Mo3TeS8 (R-3m, no. 166) by r²SCAN+rVV10 → cell volume per atom 20.8 Å3/atom
SrTlAlTeSe3 (Aem2, no. 39) by GGA-PBEsol → cell volume per atom 30.1 Å3/atom
Sr2CdAsSb (Cmc2_1, no. 36), +1% isotropic strain within the (010) plane by HSE06 hybrid DFT → cell volume per atom 32.0 Å3/atom
IrPS (P2_13, no. 198), +2.4% axial strain in the [001] direction by MS0 → cell volume per atom 15.2 Å3/atom
Cs2GeCl5I (I4mm) by r²SCAN+D3(BJ) → cell volume per atom 32.0 Å3/atom
WPt2Cu (P4/mmm), +1.5% biaxial strain in the (100) plane by DFT-LDA → cell volume per atom 14.1 Å3/atom
K4SiGeAs4 (I222) by GGA-PBEsol → cell volume per atom 29.6 Å3/atom
BaSrCaWO6 (I-4, no. 82) by r2SCAN meta-GGA → cell volume per atom 14.4 Å3/atom
GeHf3C3Sn (Amm2) by GGA-PBEsol → cell volume per atom 18.1 Å3/atom
ThCr2Si2-type BaRu2As2 (I4/mmm) by r2SCAN meta-GGA → cell volume per atom 21.5 Å3/atom
Ca4SeS5 (Cm, no. 8) by PET-OMAD-S (machine-learned potential) → cell volume per atom 22.0 Å3/atom
GaAlAs2 (P3m1), +0.5% biaxial strain in the (0001) plane by PET-MAD-S 1.6 (machine-learned potential) → cell volume per atom 23.1 Å3/atom